DFT results

Q: What does HSE06 give for Mo$_{2}$STe$_{3}$ (space group P$\bar{3}$m1, trigonal) (P3m1-ordered, unlike-pair fraction 14%) (remark: doubtful: it includes the strain energy of another functional's geometry)?
A: The E − E(P3m1 order, 22% unlike pairs) is 4.356 meV/atom.

Q: What does rev-vdW-DF2 give for Nb$_{3}$Se$_{2}$Te$_{4}$ (space group P$\bar{6}$m2, hexagonal) (remark: doubtful: two programs disagree under rev-vdW-DF2)?
A: The calculated band gap is 0.00 eV.

Task: estimate the WC result for Co4Al3Ge (space group Pmmm) (-1% uniaxial strain along [001]).
Answer: density of electronic states g(E) within roughly 0.2 eV on either side of the Fermi level 0.567 states/eV per atom, spin polarisation of the electronic states near the Fermi level 41.59 %, highest spin magnetic moment among all atomic sites 0.415 μB, E$_{strain}$ 1.031 meV/atom and uniaxial stress (tension positive) -2.509 GPa

Q: What does PBEsol give for PdGeSi (space group P4/nmm, tetragonal)?
A: The enthalpy of formation is -0.20 eV per atom.

Task: estimate the r2SCAN result for AuCuTl$_{2}$I$_{6}$ (space group I4/mmm, tetragonal).
Answer: m$_{e}$* 0.22 m_e

Task: estimate the PET-OMat-S (machine-learned potential) result for W$_{2}$Ta$_{5}$ (space group I4/mmm, tetragonal).
Answer: bulk elastic modulus 210 GPa

Task: estimate the r2SCAN result for MnRh2Sb (space group I4/mmm).
Answer: Poisson's ratio (Voigt–Reuss–Hill average) 0.319, longitudinal acoustic velocity (polycrystalline average) 5.222 km/s, polycrystalline shear wave velocity 2.693 km/s and Debye temperature from elastic constants 361.6 K

Q: What does r2SCAN give for W$_{2}$Cr$_{3}$ (space group C2/m, monoclinic)?
A: The Debye temperature from elastic constants is 448.5 K.